{"formula": "orthorhombic MgNiSi (magnesium nickel silicide)", "sg": "Pnma, #62", "xc": "DFT (r2SCAN)", "mean net atomic charge of Mg from Bader analysis [e]": 1.62, "mean net atomic charge of Ni from Bader analysis [e]": -0.95, "mean net atomic charge of Si from Bader analysis [e]": -0.67}
{"formula": "monoclinic Zr2Se (zirconium selenide)", "sg": "C2/m, #12", "xc": "DFT (r2SCAN)", "mean net atomic charge of Zr from Bader analysis [e]": 0.67, "mean net atomic charge of Se from Bader analysis [e]": -1.33}
{"formula": "cubic BaVO3", "xc": "r2SCAN+U", "mean net atomic charge of Ba from Bader analysis [e]": 1.58, "mean net atomic charge of V from Bader analysis [e]": 2.16, "mean net atomic charge of O from Bader analysis [e]": -1.25}
{"formula": "monoclinic ordered Sc2Se2.5S0.5", "sg": "C2/m, #12", "xc": "DFT (r2SCAN)", "mean net atomic charge of Sc from Bader analysis [e]": 1.81, "mean net atomic charge of Se from Bader analysis [e]": -1.16, "mean net atomic charge of S from Bader analysis [e]": -1.42}
{"formula": "tetragonal Mg-In-Sn compound Mg14InSn", "sg": "P4/mmm, #123", "xc": "DFT (r2SCAN)", "mean net atomic charge of Mg from Bader analysis [e]": 0.50, "mean net atomic charge of In from Bader analysis [e]": -3.65, "mean net atomic charge of Sn from Bader analysis [e]": -3.36}
{"formula": "orthorhombic Ca-Co-Zn compound CaCoZn3", "sg": "Cmcm, #63", "xc": "DFT (r2SCAN)", "mean net atomic charge of Ca from Bader analysis [e]": 1.34, "mean net atomic charge of Co from Bader analysis [e]": -0.36, "mean net atomic charge of Zn from Bader analysis [e]": -0.33}
{"formula": "trigonal Co-Cu compound Co2Cu", "sg": "P-3m1, #164", "xc": "DFT (r2SCAN)", "mean net atomic charge of Co from Bader analysis [e]": 0.03, "mean net atomic charge of Cu from Bader analysis [e]": -0.05}
{"formula": "orthorhombic ordered Cs1.5Na0.5Te", "sg": "Ibam, #72", "xc": "r2SCAN+rVV10", "mean net atomic charge of Cs from Bader analysis [e]": 0.73, "mean net atomic charge of Na from Bader analysis [e]": 0.82, "mean net atomic charge of Te from Bader analysis [e]": -1.50}
{"formula": "rhombohedral Sr3BiRhO6 (strontium bismuth rhodium oxide)", "sg": "R-3c, #167", "xc": "DFT (r2SCAN)", "mean net atomic charge of Sr from Bader analysis [e]": 1.59, "mean net atomic charge of Bi from Bader analysis [e]": 1.68, "mean net atomic charge of Rh from Bader analysis [e]": 1.22, "mean net atomic charge of O from Bader analysis [e]": -1.28}
{"formula": "orthorhombic Zr-Cu-Zn compound Zr3Cu2Zn", "sg": "Cmmm, #65", "xc": "DFT (r2SCAN)", "mean net atomic charge of Zr from Bader analysis [e]": 1.21, "mean net atomic charge of Cu from Bader analysis [e]": -1.29, "mean net atomic charge of Zn from Bader analysis [e]": -1.06}
{"formula": "hexagonal Ba-Ag-Al compound BaAg2Al3", "sg": "P6/mmm, #191", "xc": "DFT (r2SCAN)", "mean net atomic charge of Ba from Bader analysis [e]": 1.17, "mean net atomic charge of Ag from Bader analysis [e]": -1.06, "mean net atomic charge of Al from Bader analysis [e]": 0.32}
{"formula": "spinel ZnCo2S4", "xc": "DFT (r2SCAN)", "mean net atomic charge of Zn from Bader analysis [e]": 0.93, "mean net atomic charge of Co from Bader analysis [e]": 0.83, "mean net atomic charge of S from Bader analysis [e]": -0.65}